As vacancy near the interface of In0.5Ga0.5As strained in-plane to the InP(001) lattice, 6.6 angstroms inside the In0.5Ga0.5As from interface 1, at a site with 2 Ga and 2 In bonds; TASK (remark: one site in one model; one charge is only metastable; not converged with the cell's size; the same calculation in HSE06 missed its lab check); trap energy E_T − E_V for the -1/-2 transition, with respect to the In0.5Ga0.5As valence band: 1.11 eV
As on Ga's site with added H near the interface of Al2O3 on As-terminated In0.5Ga0.5As(001), 2.3 Å deep in In0.5Ga0.5As, interface 1, top As-terminated In0.5Ga0.5As(001)/Al2O3 interface; HSE06 (remark: one site in one model; one charge is only metastable; this method missed its lab check); trap energy E_T − E_V for the +1/0 transition, with respect to the In0.5Ga0.5As valence band: 0.94 eV; trap energy E_T − E_V for the +1/-1 transition, with respect to the In0.5Ga0.5As valence band: 0.72 eV